Simulation summary

| formula | case | method | remark | result |
|---|---|---|---|---|
| O vacancy in amorphous In–Sc–O with a cation ratio In:Sc of 5:1 | 10 sampled sites that can trap electrons, Fermi level at the conduction band minimum | HISS | a learned potential made the glass; not checked against measurements | sites stable in the +2 charge state, as a share of all sites 60 %; sites stable in the 0 charge state, as a share of all sites 40 % |
| V_O in a-In-Ga-Zn-O (In:Ga:Zn = 4:2:3) | 23 sampled sites that can trap electrons, Fermi level at the conduction band minimum | HISS | a learned potential made the glass; not checked against measurements | sites stable in the +2 charge state, as a share of all sites 48 % |